Within hybrid DFT (HSE06), Na_C in cubic diamond (carbon) (charge -1, spin 1, about C2v symmetry, nucleus: Na with 12 C at 1.87 to 2.57 Å, part of the defect, 1.87 Å from the atom with the most spin) (remark: the isotropic part lacks core polarization) is found to have a ²³Na Fermi contact term of -18.5 MHz and an anisotropic ²³Na hyperfine constant b (A∥ = a + 2b) of -17.8 MHz.